crystal & symmetry & functional & result \\
\hline
Al2Pt5Y & I4/mmm, No. 139 & DFT (r2SCAN) & spin polarisation of the current, negative for the minority spin 0.00 %; lowest plasma frequency of any direction 4.04 eV; highest plasma frequency of any direction 4.23 eV; resistivity times mean free path 23.4 10⁻¹⁶ Ω m²; resistivity times mean free path, along the best axis 22.2 10⁻¹⁶ Ω m²; resistivity times mean free path, along the worst axis 24.0 10⁻¹⁶ Ω m² \\
Mo2RuB2 & Pnnm & DFT (r2SCAN) & spin polarisation of the current, negative for the minority spin 0.00 %; lowest plasma frequency of any direction 2.86 eV; highest plasma frequency of any direction 4.08 eV; resistivity times mean free path 12.4 10⁻¹⁶ Ω m²; resistivity times mean free path, along the best axis 8.9 10⁻¹⁶ Ω m²; resistivity times mean free path, along the worst axis 20.9 10⁻¹⁶ Ω m² \\
Li2Pt3Ge & P4332 & DFT (r2SCAN) & spin polarisation of the current, negative for the minority spin 0.00 %; lowest plasma frequency of any direction 3.72 eV; highest plasma frequency of any direction 3.72 eV; resistivity times mean free path 18.8 10⁻¹⁶ Ω m²; resistivity times mean free path, along the best axis 18.8 10⁻¹⁶ Ω m²; resistivity times mean free path, along the worst axis 18.8 10⁻¹⁶ Ω m² \\
Hg3AsF6 & P-31m, No. 162 & r2SCAN+rVV10 & spin polarisation of the current, negative for the minority spin 0.00 %; root-mean-square Fermi velocity 16.51 10⁵ m/s; lowest plasma frequency of any direction 0.10 eV; resistivity times mean free path 23.6 10⁻¹⁶ Ω m²; resistivity times mean free path, along the best axis 15.7 10⁻¹⁶ Ω m²; plasma frequency along a 7.18 eV \\
Ag3Hf & P4/nmm, No. 129 & DFT (r2SCAN) & spin polarisation of the current, negative for the minority spin 0.00 %; lowest plasma frequency of any direction 4.67 eV; highest plasma frequency of any direction 5.22 eV; resistivity times mean free path 15.0 10⁻¹⁶ Ω m²; resistivity times mean free path, along the best axis 14.7 10⁻¹⁶ Ω m²; resistivity times mean free path, along the worst axis 15.6 10⁻¹⁶ Ω m² \\
Cu4Ni3 & I4/mmm, No. 139 & DFT (r2SCAN) & spin polarisation of the current, negative for the minority spin 37 %; lowest plasma frequency of any direction 5.76 eV; highest plasma frequency of any direction 6.24 eV; resistivity times mean free path 7.8 10⁻¹⁶ Ω m²; resistivity times mean free path, along the best axis 7.0 10⁻¹⁶ Ω m²; resistivity times mean free path, along the worst axis 10.1 10⁻¹⁶ Ω m² \\
CdNi2Nd2 & P4/mbm, No. 127 & DFT (r2SCAN) & spin polarisation of the current, negative for the minority spin 0.00 %; lowest plasma frequency of any direction 3.22 eV; highest plasma frequency of any direction 3.82 eV; resistivity times mean free path 17.5 10⁻¹⁶ Ω m²; resistivity times mean free path, along the best axis 13.4 10⁻¹⁶ Ω m²; resistivity times mean free path, along the worst axis 20.6 10⁻¹⁶ Ω m² \\
TaPbSe2 & P-6m2, No. 187 & r2SCAN+rVV10 & spin polarisation of the current, negative for the minority spin 0.00 %; root-mean-square Fermi velocity 6.29 10⁵ m/s; lowest plasma frequency of any direction 2.30 eV; resistivity times mean free path 21.8 10⁻¹⁶ Ω m²; resistivity times mean free path, along the best axis 17.0 10⁻¹⁶ Ω m²; resistivity times mean free path, along the worst axis 50.7 10⁻¹⁶ Ω m² \\
Ag2In3 & P-3m1 & DFT (r2SCAN) & spin polarisation of the current, negative for the minority spin 0.00 %; lowest plasma frequency of any direction 7.27 eV; highest plasma frequency of any direction 7.48 eV; resistivity times mean free path 11.5 10⁻¹⁶ Ω m²; resistivity times mean free path, along the best axis 11.0 10⁻¹⁶ Ω m²; resistivity times mean free path, along the worst axis 11.7 10⁻¹⁶ Ω m² \\
PdNiTe & P4/nmm, No. 129 & r2SCAN+rVV10 & spin polarisation of the current, negative for the minority spin 0.00 %; root-mean-square Fermi velocity 4.92 10⁵ m/s; lowest plasma frequency of any direction 4.19 eV; resistivity times mean free path 9.6 10⁻¹⁶ Ω m²; resistivity times mean free path, along the best axis 8.5 10⁻¹⁶ Ω m²; resistivity times mean free path, along the worst axis 13.4 10⁻¹⁶ Ω m² \\
Nb3Sr4O10 & I4/mmm, No. 139 & DFT (r2SCAN) & spin polarisation of the current, negative for the minority spin 0.00 %; lowest plasma frequency of any direction 1.42 eV; highest plasma frequency of any direction 4.24 eV; resistivity times mean free path 21.7 10⁻¹⁶ Ω m²; resistivity times mean free path, along the best axis 16.2 10⁻¹⁶ Ω m²; resistivity times mean free path, along the worst axis 67.8 10⁻¹⁶ Ω m² \\
CaGe2 & P-3m1, No. 164 & DFT (r2SCAN) & spin polarisation of the current, negative for the minority spin 0.00 %; lowest plasma frequency of any direction 1.33 eV; highest plasma frequency of any direction 1.94 eV; resistivity times mean free path 83.5 10⁻¹⁶ Ω m²; resistivity times mean free path, along the best axis 68.7 10⁻¹⁶ Ω m²; resistivity times mean free path, along the worst axis 146.9 10⁻¹⁶ Ω m² \\
Nb5SiB2 & I4/mcm & DFT (r2SCAN) & spin polarisation of the current, negative for the minority spin 0.00 %; lowest plasma frequency of any direction 2.95 eV; highest plasma frequency of any direction 3.20 eV; resistivity times mean free path 20.4 10⁻¹⁶ Ω m²; resistivity times mean free path, along the best axis 19.3 10⁻¹⁶ Ω m²; resistivity times mean free path, along the worst axis 23.0 10⁻¹⁶ Ω m² \\
Ir3NiSi2 & P-4m2, No. 115 & DFT (r2SCAN) & spin polarisation of the current, negative for the minority spin 0.00 %; lowest plasma frequency of any direction 6.41 eV; highest plasma frequency of any direction 7.09 eV; resistivity times mean free path 8.0 10⁻¹⁶ Ω m²; resistivity times mean free path, along the best axis 7.5 10⁻¹⁶ Ω m²; resistivity times mean free path, along the worst axis 9.3 10⁻¹⁶ Ω m² \\
Zn3Ni4Ti & Pmma, No. 51 & DFT (r2SCAN) & spin polarisation of the current, negative for the minority spin 0.00 %; lowest plasma frequency of any direction 2.36 eV; highest plasma frequency of any direction 4.05 eV; resistivity times mean free path 16.5 10⁻¹⁶ Ω m²; resistivity times mean free path, along the best axis 12.8 10⁻¹⁶ Ω m²; resistivity times mean free path, along the worst axis 31.9 10⁻¹⁶ Ω m² \\
Li2LaTa2O7 & I4/mmm & DFT (r2SCAN) & spin polarisation of the current, negative for the minority spin 0.00 %; lowest plasma frequency of any direction 0.13 eV; highest plasma frequency of any direction 3.18 eV; resistivity times mean free path 39.5 10⁻¹⁶ Ω m²; resistivity times mean free path, along the best axis 26.3 10⁻¹⁶ Ω m²; root-mean-square Fermi velocity 5.39 10⁵ m/s \\
MgNiAl3 & P4/mmm & DFT (r2SCAN) & spin polarisation of the current, negative for the minority spin 0.00 %; lowest plasma frequency of any direction 3.99 eV; highest plasma frequency of any direction 7.90 eV; resistivity times mean free path 9.9 10⁻¹⁶ Ω m²; resistivity times mean free path, along the best axis 7.6 10⁻¹⁶ Ω m²; resistivity times mean free path, along the worst axis 24.3 10⁻¹⁶ Ω m² \\
Sr3Zn4Al2 & C2/m & DFT (r2SCAN) & spin polarisation of the current, negative for the minority spin 0.00 %; lowest plasma frequency of any direction 2.52 eV; highest plasma frequency of any direction 4.14 eV; resistivity times mean free path 22.1 10⁻¹⁶ Ω m²; resistivity times mean free path, along the best axis 15.1 10⁻¹⁶ Ω m²; resistivity times mean free path, along the worst axis 32.7 10⁻¹⁶ Ω m² \\
La5AsS4 & I4/mmm & DFT (r2SCAN) & spin polarisation of the current, negative for the minority spin 0.00 %; lowest plasma frequency of any direction 4.39 eV; highest plasma frequency of any direction 4.74 eV; resistivity times mean free path 16.5 10⁻¹⁶ Ω m²; resistivity times mean free path, along the best axis 15.1 10⁻¹⁶ Ω m²; resistivity times mean free path, along the worst axis 20.2 10⁻¹⁶ Ω m² \\
HfTe2 & P-3m1, No. 164 & DFT (r2SCAN) & spin polarisation of the current, negative for the minority spin 0.00 %; lowest plasma frequency of any direction 1.13 eV; highest plasma frequency of any direction 2.47 eV; resistivity times mean free path 56.8 10⁻¹⁶ Ω m²; resistivity times mean free path, along the best axis 43.1 10⁻¹⁶ Ω m²; resistivity times mean free path, along the worst axis 156.4 10⁻¹⁶ Ω m² \\
Re2V3Ge & P63/mmc, No. 194 & DFT (r2SCAN) & spin polarisation of the current, negative for the minority spin 0.00 %; lowest plasma frequency of any direction 2.36 eV; highest plasma frequency of any direction 3.02 eV; resistivity times mean free path 17.3 10⁻¹⁶ Ω m²; resistivity times mean free path, along the best axis 15.4 10⁻¹⁶ Ω m²; resistivity times mean free path, along the worst axis 22.8 10⁻¹⁶ Ω m² \\
AlNi4Si3 & R3, No. 146 & DFT (r2SCAN) & spin polarisation of the current, negative for the minority spin 0.00 %; lowest plasma frequency of any direction 3.05 eV; highest plasma frequency of any direction 3.13 eV; resistivity times mean free path 23.4 10⁻¹⁶ Ω m²; resistivity times mean free path, along the best axis 23.3 10⁻¹⁶ Ω m²; resistivity times mean free path, along the worst axis 23.4 10⁻¹⁶ Ω m² \\
Rb2Ta15O32 & R-3 & DFT (r2SCAN) & spin polarisation of the current, negative for the minority spin -100 %; lowest plasma frequency of any direction 0.05 eV; highest plasma frequency of any direction 0.47 eV; resistivity times mean free path 269.4 10⁻¹⁶ Ω m²; resistivity times mean free path, along the best axis 182.5 10⁻¹⁶ Ω m²; root-mean-square Fermi velocity 0.66 10⁵ m/s \\
SnPdLi & P4/nmm, No. 129 & r2SCAN+rVV10 & spin polarisation of the current, negative for the minority spin 0.00 %; root-mean-square Fermi velocity 6.80 10⁵ m/s; lowest plasma frequency of any direction 3.29 eV; resistivity times mean free path 11.5 10⁻¹⁶ Ω m²; resistivity times mean free path, along the best axis 9.0 10⁻¹⁶ Ω m²; resistivity times mean free path, along the worst axis 26.3 10⁻¹⁶ Ω m² \\